{"formula": "tetragonal SnMn", "sg": "P4/mmm", "xc": "DFT (PBE)", "calculated VBM–CBM gap [eV]": 0.0}
{"formula": "rhombohedral Lu₂O₃", "sg": "R3̄c", "xc": "DFT (PBEsol)", "static relative permittivity": 15, "experiment": "Lu2O3 (Ia-3): static permittivity = 12.5 (polycrystal, 298 K)"}
{"formula": "trigonal YIn₂ScN₄", "sg": "P3m1", "case": "(112̄0) plane strained biaxially by -1.5%", "xc": "MACE-MPA-0+D3(BJ) (machine-learned potential)", "cell volume per atom [Å3/atom]": 16}
{"formula": "zeta phase Zn₁₃Fe", "case": "+1.5% [100]/[010] shear strain", "xc": "WC", "calculated VBM–CBM gap [eV]": 0.0}